Relaxed structures from a DFT study of interstitial O near the interface of orthorhombic Hf0.5Zr0.5O2(100) on amorphous SiO2

They can include metastable forms and reference structures, such as a clean host or a free molecule. Learned potentials proposed many of the starting structures, and made any amorphous part.

A periodic cell (Hf25O175Si37Zr25, charge +2), relaxed in HSE06:
262
Lattice="11.3069 0 0 0.0483 11.343 0 0 0 25.8547" pbc="T T T"
O 0.651 1.219 -0.002
O 4.978 7.572 0.142
O 11.205 10.29 0.072
O 6.767 0.99 0.208
O 2.883 5.973 0.157
O 7.273 8.824 0.219
O 9.322 1.85 0.269
O 0.312 6.769 0.288
O 4.858 4.025 0.441
O 2.469 10.863 0.424
Zr 2.482 1.879 0.941
Zr 9.107 4.093 0.9
Hf 1.056 4.942 0.877
Hf 3.527 9.154 0.913
Zr 4.694 5.789 1.218
Zr 11.277 8.597 1.155
Zr 6.844 10.616 1.315
Hf 5.954 2.721 1.39
Hf 8.228 7.38 1.367
Hf 10.486 0.627 1.45
O 10.902 3.634 1.782
O 6.613 6.152 1.825
O 1.827 8.303 1.829
O 8.827 10.75 1.768
O 4.26 1.525 1.852
O 7.751 3.324 2.43
O 2.065 3.458 2.402
O 1.01 1.137 2.511
O 9.912 7.94 2.548
O 5.321 10.196 2.497
O 8.917 5.623 2.559
O 4.218 7.944 2.566
O 3.365 5.602 2.701
O 11.074 10.228 2.743
O 6.556 1.06 2.773
O 0.721 5.949 2.857
O 7.479 8.741 2.897
O 5.354 3.957 3.036
O 9.856 1.628 3.138
O 2.879 10.437 3.142
Zr 2.495 7.241 3.507
Zr 0.293 2.962 3.596
Zr 7.08 5.109 3.648
Zr 4.78 0.592 3.716
Zr 9.258 9.704 3.719
Hf 10.307 6.325 3.921
Hf 8.028 1.849 4.039
Hf 3.482 4.059 4.029
Hf 5.638 8.607 3.958
O 2.398 9.437 4.071
Hf 1.132 11.122 4.06
O 5.9 6.544 4.443
O 3.506 1.977 4.45
O 10.378 4.293 4.527
O 8.17 11.136 4.558
O 0.721 7.653 4.766
O 5.029 10.369 5.041
O 0.436 1.441 5.101
O 7.328 3.586 5.073
O 2.753 5.828 5.13
O 9.545 8.154 5.104
O 1.74 3.58 5.236
O 8.533 5.857 5.202
O 6.185 1.298 5.316
O 4.063 8.037 5.288
O 10.87 10.381 5.294
O 6.973 8.873 5.63
O 4.71 4.275 5.711
O 0.254 6.639 5.678
O 9.162 2.071 5.794
O 2.442 11.239 5.762
Zr 2.328 1.849 6.334
Zr 9.124 4.133 6.323
Zr 4.606 6.349 6.29
Zr 6.868 10.891 6.32
Zr 11.258 8.739 6.487
Hf 8.097 7.46 6.577
Hf 3.607 9.72 6.553
Hf 10.351 0.713 6.685
Hf 5.891 2.909 6.693
Hf 1.487 5.098 6.715
O 1.877 8.64 7.033
O 6.443 6.27 7.101
O 4.154 1.816 7.201
O 10.978 4.085 7.168
O 8.692 10.862 7.18
O 0.828 1.196 7.642
O 5.378 10.282 7.63
O 7.645 3.485 7.737
O 3.193 5.687 7.716
O 9.846 7.99 7.687
O 8.781 5.737 7.838
O 4.222 8.049 7.861
O 10.986 10.297 7.899
O 6.533 1.2 7.972
O 2.005 3.454 7.955
O 0.757 6.361 8.255
O 7.486 8.64 8.273
O 9.778 1.832 8.42
O 5.272 4.002 8.42
O 3.058 10.868 8.355
Zr 6.957 5.269 8.936
Zr 2.503 7.487 8.89
Zr 4.742 0.673 8.961
Zr 0.189 2.932 8.987
Zr 9.139 9.789 8.973
Hf 10.226 6.438 9.207
Hf 1.233 10.892 9.189
Hf 5.678 8.757 9.276
Hf 7.925 1.994 9.381
Hf 3.468 4.074 9.396
O 1.209 8.827 9.617
O 5.709 6.665 9.662
O 10.331 4.401 9.836
O 8.231 0.008 9.956
O 3.538 2.007 9.992
O 0.619 1.279 10.143
O 2.738 5.886 10.244
O 9.626 8.189 10.229
O 5.175 10.516 10.24
O 7.314 3.766 10.424
O 8.434 6.015 10.404
O 10.703 10.428 10.401
O 3.901 8.256 10.528
O 6.198 1.512 10.63
O 1.63 3.593 10.635
O 7.091 9.034 10.867
O 0.044 6.599 10.992
O 9.171 2.263 11.147
O 4.681 4.366 11.051
O 2.261 10.902 11.116
Zr 4.457 6.474 11.448
Zr 2.187 1.607 11.544
Zr 9.046 4.326 11.528
Zr 0.136 8.716 11.455
Hf 10.025 0.471 11.713
Zr 6.749 11.019 11.687
Hf 8.244 7.619 11.835
Hf 1.248 5.313 11.876
Hf 5.914 3.096 12.139
O 6.387 6.466 12.133
O 1.838 8.288 12.253
Hf 3.356 9.567 12.337
O 10.876 4.036 12.529
O 0.298 1.534 12.63
O 8.465 11.178 12.579
O 3.027 5.864 12.833
O 9.908 8.233 12.871
O 3.483 1.017 12.959
O 8.781 5.869 12.992
O 10.977 10.374 12.969
O 6.095 1.317 13.137
O 5.187 10.443 13.076
O 7.459 3.883 13.226
O 4.621 7.819 13.159
O 1.903 3.327 13.281
Si 0.291 2.922 13.443
O 7.286 8.383 13.485
O 4.53 3.455 13.566
Si 6.113 7.325 13.554
Si 4.807 0.549 13.79
O 0.826 5.896 13.78
Si 10.353 9.307 14.039
Si 7.817 5.227 14.157
O 2.707 9.901 14.178
Si 2.303 6.164 14.335
Si 3.175 3.544 14.403
O 6.497 6.114 14.595
O 0.332 8.733 14.804
O 11.035 2.694 14.882
O 9.217 9.602 15.142
O 2.913 4.926 15.18
O 2.572 7.485 15.188
Si 1.89 8.959 15.193
O 4.765 0.696 15.406
O 2.868 2.373 15.471
O 8.685 5.024 15.488
O 0.359 0.29 15.997
Si 11.052 1.76 16.207
Si 4.101 1.845 16.374
O 5.05 3.165 16.536
O 9.548 7.357 16.451
O 9.497 1.573 16.588
Si 9.231 8.94 16.643
Si 9.417 5.777 16.74
O 1.801 9.563 16.703
O 10.799 4.996 17.05
Si 0.561 10.495 17.167
O 0.538 2.617 17.317
O 7.487 3.066 17.314
O 7.806 9.126 17.434
O 10.471 9.677 17.397
Si 6.034 3.58 17.754
O 3.667 1.393 17.867
Si 8.686 2.158 17.854
Si 11.073 3.794 18.118
O 8.632 5.581 18.117
O 6.097 5.152 18.155
O 0.88 11.296 18.535
O 8.075 0.926 18.681
O 9.722 3.084 18.694
Si 7.081 8.898 18.896
O 5.551 2.736 19.041
Si 7.336 5.801 19.015
O 5.463 9.039 19.158
Si 4.248 1.834 19.334
O 0.663 4.297 19.331
O 7.309 7.369 19.321
O 1.278 6.864 19.678
O 7.776 9.949 19.906
Si 8.442 0.046 19.977
Si 0.303 10.9 19.992
O 4.7 0.517 20.125
O 0.527 9.322 20.096
O 10.062 11.216 20.088
O 3.29 2.64 20.378
O 7.472 5.029 20.421
Si 1.155 5.402 20.36
O 3.075 8.707 20.372
Si 1.552 8.197 20.557
Si 4.678 8.771 20.57
O 2.612 5.065 20.94
O 0.966 0.366 21.179
O 5.075 4.347 21.21
O 7.993 0.871 21.267
O 5.168 7.416 21.321
Si 3.567 3.879 21.413
O 0.162 5.494 21.644
Si 4.684 0.131 21.697
Si 6.583 4.587 21.688
O 5.046 9.904 21.673
O 1.124 7.884 22.099
O 7.202 3.228 22.282
O 3.266 0.392 22.373
Si 7.228 1.631 22.423
O 5.746 1.009 22.54
Si 1.696 0.6 22.573
O 6.507 5.753 22.819
Si 0.454 6.582 22.804
Si 5.463 6.99 22.848
O 3.38 3.617 23.012
O 1.392 2.074 23.174
O 4.095 6.616 23.624
O 10.404 6.769 23.662
O 6.16 8.206 23.699
O 1.268 10.889 23.727
O 8.067 1.355 23.792
O 1.591 6.125 23.858
Si 2.52 2.803 24.108
Si 2.827 6.849 24.613
O 3.324 1.704 24.978
O 2.658 8.391 25.099
Si 10.181 6.434 25.237
Si 5.904 8.64 25.205
Si 7.928 1.837 25.29
Si 1.177 11.1 25.301
O 1.892 3.554 25.46
O 10.662 4.776 25.489
O 7.429 3.339 25.669
O 5.201 10.029 25.675
O 8.64 5.888 25.799
O 9.678 7.982 25.849

A periodic cell (Hf25O175Si37Zr25, charge +2), relaxed in HSE06:
262
Lattice="11.3069 0 0 0.0483 11.343 0 0 0 25.8547" pbc="T T T"
O 11.07 10.352 0.017
O 2.838 5.95 0.121
O 6.728 1.022 0.186
O 2.343 10.844 0.194
O 9.283 1.88 0.291
O 0.262 6.776 0.296
O 4.848 7.585 0.26
O 7.201 8.817 0.321
O 4.761 3.928 0.363
Hf 3.293 9.147 0.595
Hf 1.021 4.938 0.83
Zr 2.479 1.9 0.937
Zr 9.089 4.105 0.941
Zr 11.183 8.643 1.131
Zr 4.663 5.666 1.177
Zr 6.838 10.674 1.325
Hf 5.947 2.73 1.374
Hf 8.216 7.366 1.423
Hf 10.473 0.655 1.468
O 1.772 8.391 1.737
O 4.252 1.525 1.839
O 10.912 3.7 1.813
O 6.555 6.158 1.783
O 8.77 10.785 1.78
O 7.727 3.375 2.429
O 2.074 3.542 2.375
O 1.055 1.092 2.504
O 8.871 5.649 2.599
O 9.927 7.945 2.556
O 3.42 5.828 2.709
O 4.021 8.401 2.658
O 5.583 10.272 2.734
O 11.004 10.275 2.675
O 6.545 1.19 2.767
O 5.293 4.062 2.932
O 0.724 6.125 2.941
O 3.036 10.55 2.903
O 7.539 8.623 3.006
O 9.865 1.674 3.131
O 3.444 9.376 3.546
Zr 0.309 2.939 3.62
Zr 2.232 7.317 3.603
Zr 7.048 5.166 3.652
Zr 9.243 9.724 3.75
Zr 4.824 0.668 3.758
Hf 8.035 1.902 4.046
Hf 3.458 4.183 4.01
Hf 10.275 6.349 4.045
Hf 5.771 8.716 4.15
Hf 1.119 10.961 4.068
O 3.541 2.066 4.447
O 5.896 6.63 4.433
O 10.367 4.278 4.508
O 1.132 8.822 4.473
O 8.117 11.175 4.539
O 0.504 1.379 5.049
O 7.328 3.637 5.053
O 2.756 5.907 5.109
O 9.587 8.151 5.078
O 1.729 3.618 5.205
O 8.519 5.878 5.235
O 5.098 10.493 5.198
O 6.221 1.392 5.315
O 10.736 10.466 5.277
O 4.123 8.123 5.385
O 2.497 11.118 5.628
O 4.728 4.34 5.662
O 0.216 6.581 5.687
O 7.059 8.944 5.707
O 9.18 2.086 5.789
Zr 2.346 1.857 6.285
Zr 9.131 4.144 6.334
Zr 4.606 6.392 6.332
Zr 0.093 8.676 6.309
Zr 6.891 11.014 6.374
Hf 8.164 7.476 6.641
Hf 10.379 0.711 6.675
Hf 5.875 2.974 6.69
Hf 1.387 5.195 6.672
Hf 3.693 9.747 6.682
O 6.46 6.307 7.109
O 1.948 8.628 7.112
O 4.169 1.805 7.173
O 10.975 4.043 7.164
O 8.715 10.907 7.211
O 0.873 1.184 7.587
O 7.649 3.505 7.722
O 3.166 5.729 7.685
O 9.93 8.004 7.657
O 5.472 10.291 7.728
O 11.054 10.278 7.837
O 2.022 3.456 7.921
O 8.8 5.752 7.857
O 4.279 8.061 7.93
O 6.551 1.24 7.967
O 0.779 6.332 8.327
O 7.557 8.611 8.342
O 9.81 1.831 8.429
O 5.258 4.043 8.395
O 3.097 10.908 8.359
Zr 6.973 5.284 8.947
Zr 2.524 7.488 8.914
Zr 9.249 9.784 8.926
Zr 4.786 0.699 9.001
Zr 0.226 2.95 8.968
Hf 10.246 6.467 9.215
Hf 1.248 10.878 9.165
Hf 5.733 8.765 9.336
Hf 7.971 1.986 9.383
Hf 3.447 4.092 9.378
O 1.235 8.826 9.648
O 5.736 6.666 9.691
O 10.349 4.407 9.834
O 3.569 2.026 10
O 8.332 11.337 9.979
O 0.679 1.28 10.091
O 9.637 8.208 10.246
O 2.759 5.884 10.258
O 5.169 10.533 10.286
O 7.334 3.762 10.404
O 8.449 6.023 10.416
O 10.747 10.438 10.377
O 6.226 1.508 10.623
O 1.642 3.598 10.622
O 3.929 8.255 10.569
O 4.698 4.364 11.039
O 0.05 6.609 11.016
O 7.064 9.026 10.952
O 9.182 2.262 11.15
O 2.279 10.894 11.113
Zr 2.201 1.589 11.529
Zr 9.064 4.329 11.519
Zr 4.476 6.463 11.47
Zr 0.161 8.724 11.469
Hf 10.002 0.455 11.693
Zr 6.758 11.018 11.714
Hf 1.252 5.311 11.877
Hf 8.26 7.611 11.862
Hf 5.916 3.095 12.125
O 6.405 6.445 12.158
O 1.855 8.295 12.278
Hf 3.38 9.57 12.342
O 10.888 4.03 12.521
O 0.299 1.524 12.582
O 8.47 11.183 12.613
O 3.031 5.854 12.84
O 9.925 8.224 12.886
O 3.482 0.983 12.965
O 8.796 5.851 13.004
O 10.973 10.371 12.959
O 6.085 1.314 13.133
O 5.211 10.428 13.109
O 7.465 3.865 13.213
O 4.639 7.796 13.191
O 1.906 3.302 13.279
Si 0.293 2.897 13.417
O 7.314 8.341 13.536
O 4.529 3.442 13.559
Si 6.129 7.297 13.583
Si 4.809 0.537 13.801
O 0.83 5.885 13.784
Si 10.359 9.31 14.041
Si 7.823 5.198 14.155
O 2.732 9.892 14.195
Si 2.306 6.152 14.34
Si 3.176 3.53 14.398
O 6.503 6.072 14.614
O 11.018 2.648 14.847
O 0.34 8.745 14.81
O 9.221 9.6 15.145
O 2.915 4.909 15.18
O 2.569 7.469 15.201
Si 1.903 8.95 15.197
O 4.773 0.689 15.419
O 2.877 2.363 15.476
O 8.689 4.978 15.487
O 0.335 0.252 15.969
Si 11.045 1.73 16.18
Si 4.104 1.836 16.385
O 9.525 7.332 16.43
O 9.497 1.553 16.589
O 5.061 3.146 16.56
Si 9.217 8.915 16.632
Si 9.418 5.751 16.725
O 1.799 9.549 16.712
O 10.81 4.984 17.03
Si 0.537 10.464 17.146
O 0.548 2.598 17.272
O 7.499 3.036 17.35
O 7.793 9.103 17.43
O 10.459 9.634 17.403
Si 6.045 3.548 17.78
O 3.66 1.389 17.881
Si 8.712 2.136 17.869
Si 11.1 3.777 18.085
O 8.645 5.554 18.111
O 6.106 5.12 18.177
O 0.824 11.294 18.503
O 8.123 0.902 18.708
O 9.761 3.067 18.69
Si 7.086 8.872 18.899
Si 7.354 5.776 19.014
O 5.562 2.699 19.069
O 5.473 9.018 19.198
O 0.713 4.29 19.281
O 7.318 7.343 19.317
Si 4.237 1.823 19.35
O 1.275 6.872 19.677
O 7.795 9.914 19.907
Si 8.451 0.011 20.005
Si 0.312 10.921 19.983
O 4.636 0.498 20.158
O 0.6 9.361 20.156
O 10.066 11.176 20.17
Si 1.141 5.398 20.334
O 3.302 2.66 20.394
O 7.499 5.016 20.428
O 3.107 8.65 20.431
Si 1.571 8.18 20.587
Si 4.706 8.753 20.618
O 2.576 5.069 20.978
O 1.005 0.49 21.075
O 5.072 4.413 21.196
O 7.945 0.818 21.286
Si 3.576 3.905 21.418
O 5.22 7.416 21.384
O 0.091 5.478 21.579
Si 4.643 0.118 21.731
Si 6.591 4.582 21.68
O 5.053 9.9 21.714
O 1.114 7.826 22.114
O 7.168 3.201 22.255
O 3.217 0.333 22.422
Si 7.193 1.609 22.428
Si 1.654 0.661 22.514
O 5.701 1.01 22.565
O 6.554 5.726 22.841
Si 0.404 6.52 22.774
Si 5.487 6.939 22.896
O 3.433 3.619 23.021
O 1.402 2.14 23.127
O 4.116 6.48 23.631
O 1.05 10.989 23.619
O 10.38 6.746 23.659
O 8.048 1.369 23.794
O 1.547 5.971 23.793
O 6.109 8.135 23.827
Si 2.528 2.823 24.093
Si 2.784 6.71 24.518
O 2.566 8.291 24.85
O 3.287 1.701 24.97
Si 10.144 6.427 25.239
Si 0.994 11.186 25.195
Si 7.906 1.871 25.286
Si 5.842 8.606 25.322
O 1.875 3.566 25.439
O 10.638 4.766 25.472
O 7.404 3.37 25.669
O 5.121 10.013 25.73
O 0.586 1.288 25.849
O 8.625 5.878 25.83
O 9.616 7.985 25.833

A periodic cell (Hf25O175Si37Zr25, charge +1, net moment 1 μB), relaxed in HSE06:
262
Lattice="11.3069 0 0 0.0483 11.343 0 0 0 25.8547" pbc="T T T"
O 1.614 9.919 0.013
O 0.744 1.056 0.073
O 2.912 5.961 0.135
O 5.005 7.464 0.148
O 6.75 1.042 0.244
O 7.254 8.868 0.239
O 9.331 1.934 0.262
O 0.37 6.86 0.285
O 4.87 4.069 0.414
Hf 3.336 8.858 0.615
Zr 9.133 4.144 0.947
Hf 1.105 5.04 0.983
Zr 11.282 8.779 1.019
Zr 2.448 1.927 1.075
Zr 4.71 5.766 1.316
Zr 6.825 10.648 1.333
Hf 5.971 2.804 1.41
Hf 8.282 7.412 1.381
Hf 10.447 0.706 1.481
O 2.996 10.896 1.716
O 10.933 3.664 1.822
O 6.641 6.206 1.85
O 4.272 1.689 1.927
O 1.796 8.296 1.857
O 8.729 10.88 1.875
O 7.75 3.421 2.455
O 2.05 3.506 2.472
O 9.963 8.013 2.496
O 0.974 1.168 2.572
O 8.937 5.684 2.574
O 4.167 8.076 2.555
O 11.046 10.308 2.62
O 3.258 5.687 2.681
O 5.463 10.328 2.662
O 6.545 1.225 2.808
O 0.713 6.061 2.942
O 7.493 8.723 2.909
O 5.319 4.136 2.994
O 2.985 10.766 3.02
O 9.83 1.697 3.178
Zr 2.463 7.42 3.596
Zr 0.275 2.969 3.654
Zr 7.095 5.2 3.665
Zr 9.235 9.751 3.688
Zr 4.843 0.716 3.793
Hf 3.45 4.175 4.05
Hf 10.333 6.38 3.99
Hf 5.623 8.688 3.96
Hf 8.026 1.909 4.073
Hf 1.071 11.008 4.11
O 5.837 6.616 4.448
O 3.544 2.084 4.517
O 10.325 4.309 4.533
O 1.252 8.894 4.486
O 8.104 11.171 4.564
O 9.585 8.175 5.031
O 0.463 1.409 5.109
O 7.308 3.641 5.081
O 2.768 5.901 5.125
O 5.028 10.446 5.112
O 1.708 3.629 5.247
O 8.493 5.91 5.212
O 3.949 8.166 5.22
O 10.707 10.476 5.258
O 6.195 1.363 5.36
O 6.973 8.902 5.647
O 2.467 11.168 5.648
O 4.712 4.351 5.724
O 0.201 6.607 5.707
O 9.161 2.108 5.823
Zr 2.324 1.885 6.316
Zr 9.117 4.178 6.327
Zr 4.585 6.431 6.28
Zr 0.084 8.677 6.269
Zr 6.878 10.931 6.333
Hf 8.126 7.499 6.585
Hf 3.644 9.761 6.631
Hf 10.356 0.729 6.684
Hf 5.868 2.974 6.705
Hf 1.377 5.216 6.669
O 6.436 6.31 7.104
O 1.925 8.633 7.12
O 4.145 1.826 7.209
O 10.957 4.06 7.182
O 8.687 10.915 7.206
O 0.849 1.196 7.619
O 9.899 8.022 7.629
O 7.638 3.513 7.74
O 3.16 5.74 7.688
O 5.413 10.304 7.684
O 8.779 5.769 7.84
O 4.277 8.06 7.842
O 11.038 10.283 7.821
O 2.001 3.47 7.944
O 6.53 1.235 7.99
O 0.768 6.346 8.337
O 7.524 8.652 8.303
O 3.068 10.905 8.345
O 9.792 1.827 8.447
O 5.252 4.035 8.427
Zr 6.952 5.293 8.928
Zr 2.517 7.495 8.887
Zr 9.235 9.789 8.9
Zr 4.76 0.704 8.982
Zr 0.203 2.955 8.974
Hf 10.224 6.477 9.188
Hf 1.226 10.883 9.157
Hf 5.71 8.772 9.298
Hf 7.94 1.99 9.376
Hf 3.435 4.098 9.374
O 1.219 8.826 9.643
O 5.707 6.68 9.677
O 10.328 4.417 9.835
O 3.551 2.03 10.014
O 8.321 11.339 9.985
O 0.655 1.28 10.107
O 9.615 8.21 10.224
O 2.737 5.889 10.255
O 5.163 10.531 10.26
O 7.311 3.768 10.409
O 8.425 6.03 10.398
O 10.728 10.435 10.365
O 3.903 8.264 10.532
O 6.208 1.509 10.637
O 1.62 3.601 10.638
O 7.041 9.021 10.926
O 11.327 6.609 11.013
O 4.675 4.373 11.053
O 2.265 10.895 11.108
O 9.163 2.268 11.154
Zr 0.143 8.72 11.448
Zr 2.178 1.595 11.531
Zr 9.045 4.332 11.504
Zr 4.454 6.47 11.453
Hf 9.976 0.457 11.675
Zr 6.741 11.016 11.7
Hf 8.239 7.613 11.836
Hf 1.227 5.316 11.87
Hf 5.896 3.093 12.12
O 6.387 6.444 12.144
O 1.837 8.29 12.27
Hf 3.354 9.572 12.327
O 10.865 4.031 12.531
O 0.27 1.522 12.588
O 8.451 11.18 12.609
O 3.012 5.852 12.835
O 9.903 8.223 12.87
O 10.958 10.369 12.945
O 3.453 0.979 12.974
O 8.775 5.855 12.987
O 6.062 1.31 13.141
O 5.185 10.424 13.091
O 7.442 3.864 13.211
O 4.621 7.796 13.174
O 1.881 3.29 13.298
Si 0.266 2.893 13.423
O 7.294 8.348 13.515
O 4.508 3.431 13.565
Si 6.114 7.299 13.564
Si 4.785 0.529 13.798
O 0.813 5.882 13.787
Si 10.344 9.306 14.023
Si 7.808 5.198 14.138
O 2.714 9.887 14.188
Si 2.293 6.145 14.334
Si 3.158 3.519 14.406
O 6.497 6.082 14.605
O 0.323 8.743 14.799
O 10.99 2.635 14.856
O 9.211 9.588 15.137
O 2.902 4.905 15.18
O 2.554 7.465 15.195
Si 1.886 8.945 15.188
O 4.738 0.655 15.421
O 2.87 2.363 15.499
O 8.689 4.959 15.46
O 0.327 0.244 15.978
Si 11.043 1.724 16.192
Si 4.088 1.802 16.401
O 9.539 7.31 16.404
O 9.507 1.541 16.642
O 5.085 3.08 16.577
Si 9.217 8.889 16.616
Si 9.422 5.729 16.696
O 1.783 9.538 16.707
O 10.815 4.973 17.025
Si 0.522 10.45 17.15
O 0.563 2.594 17.27
O 7.511 2.99 17.431
O 7.793 9.055 17.416
O 10.447 9.613 17.4
Si 6.039 3.486 17.815
O 3.635 1.37 17.903
Si 8.748 2.12 17.94
Si 11.134 3.78 18.09
O 8.626 5.529 18.063
O 6.08 5.07 18.167
O 0.794 11.278 18.511
O 9.804 3.076 18.725
O 8.195 0.885 18.801
Si 7.12 8.825 18.901
Si 7.343 5.723 18.981
O 5.54 2.643 19.102
O 5.524 9.027 19.226
O 0.779 4.303 19.257
O 7.308 7.285 19.305
Si 4.202 1.784 19.388
O 1.364 6.858 19.694
O 7.897 9.829 19.893
Si 0.355 10.917 20.019
Si 8.547 11.287 20.069
O 4.548 0.444 20.198
O 0.675 9.363 20.195
Si 1.214 5.38 20.345
O 10.113 11.15 20.282
O 7.509 4.912 20.359
O 3.167 8.65 20.443
O 3.302 2.63 20.453
Si 1.639 8.167 20.614
Si 4.762 8.739 20.648
O 2.629 5.026 21.024
O 1.075 0.535 21.053
O 5.107 4.334 21.287
O 7.904 0.663 21.362
O 5.267 7.381 21.372
Si 3.601 3.849 21.508
O 0.149 5.458 21.573
Si 6.657 4.514 21.663
O 5.096 9.886 21.749
Si 4.599 0.083 21.78
O 1.192 7.79 22.132
O 7.249 3.129 22.213
O 3.179 0.233 22.516
Si 7.177 1.547 22.456
Si 1.62 0.636 22.552
O 5.649 1.03 22.571
O 6.721 5.708 22.761
Si 0.508 6.468 22.789
Si 5.592 6.864 22.868
O 3.441 3.513 23.099
O 1.407 2.085 23.238
O 0.84 10.971 23.532
O 4.28 6.235 23.577
O 10.491 6.709 23.671
O 8.009 1.333 23.835
O 1.671 5.873 23.752
O 6.165 8.113 23.757
Si 2.544 2.746 24.218
Si 2.955 6.569 24.451
O 2.872 8.15 24.673
O 3.287 1.616 25.11
Si 0.673 10.994 25.116
Si 7.915 1.884 25.317
Si 10.245 6.457 25.262
Si 5.886 8.591 25.253
O 1.909 3.534 25.558
O 10.737 4.828 25.576
O 7.436 3.391 25.682
O 5.068 9.928 25.722
O 8.69 5.908 25.809
O 9.697 8.008 25.796
O 10.564 10.511 25.777
